ordered Na0.5Li0.5TaO3 [Fm-3m, no. 225], at 2.5 GPa | PET-OMat-S (machine-learned potential) | bulk modulus 206 GPa
RuRhGa2 intermetallic [P4/mmm, no. 123] | DFT-PBEsol | energy of formation -0.55 eV/atom
zirconium(IV) oxide [P42/nmc, no. 137], -4.5% (100) biaxial strain | DFT-PBE | calculated band gap 3.71 eV; vs measured: unstrained ZrO2 (tetragonal, P42/nmc): band gap = 5.8 eV
In2B2P3As [Pm, no. 6] | DFT-PBEsol | mean distance from the B site to its 4 nearest neighbours 2.127 Å
AgLiS (silver lithium sulfide) [Cmcm, no. 63], -2% (010) biaxial strain | DFT (LDA) | volume 16.7 Å³/atom
TaRuIrCo [Pmmm] | DFT-r2SCAN | volume 13.8 Å³/atom
W2MoO9 (tungsten molybdenum oxide) [Cmmm, no. 65], +2.25% (001) biaxial strain | PET-OMAD-S (machine-learned potential) | volume 15.7 Å³/atom
W2Mo5N7 (tungsten molybdenum nitride) [P-6m2, no. 187] | SCAN | density of states within about 0.4 eV of the Fermi level 0.543 states/eV per atom
L10 PtMn, P = 10 GPa, initial space group P4/mmm | DFT-PBEsol | density of states within about 0.2 eV of the Fermi level 0.607 states/eV per atom | spin polarisation near the Fermi level -8.06 % | largest spin moment on one atom 3.615 μB; vs measured: PtMn (P4/mmm) at ambient pressure: ordered moment = 4.3 μB (for Mn, neutron diffraction)
IrCo [P63/mmc], +2.4% biaxial strain in the (0001) plane | PET-OMat-S (machine-learned potential) (remark: not the ground state) | volume 13.4 Å³/atom
Sc2AlY3N6 (scandium aluminum yttrium nitride) [P2/m, no. 10] | rSCAN (remark: doubtful: it includes the strain energy of another functional's geometry) | energy of formation -1.81 eV/atom
Al3PSb2 [Imm2, no. 44] | PBE0 | calculated band gap 2.25 eV
YScGaN3 (yttrium scandium gallium nitride) [P3m1, no. 156] | DFT-PBEsol | bulk modulus 196 GPa
Hf2Ta3C5 (hafnium tantalum carbide) [R-3m, no. 166], -2% (0001) biaxial strain | DFT-PBEsol | density of states within about 0.2 eV of the Fermi level 0.259 states/eV per atom | energy relative to the unstrained cell 18.63 meV/atom | mean in-plane stress, positive in tension -13.40 GPa
Cs4MnAs2Cl12 [R-3m, no. 166], uniaxial strain ∥ [1-100]: +1.5% | DFT-PBEsol | largest spin moment on one atom 4.204 μB | energy relative to the unstrained cell 0.488 meV/atom | uniaxial stress, positive in tension 0.349 GPa
Ga2AlAs3 [Imm2] | B3LYP | calculated smallest direct gap 2.020 eV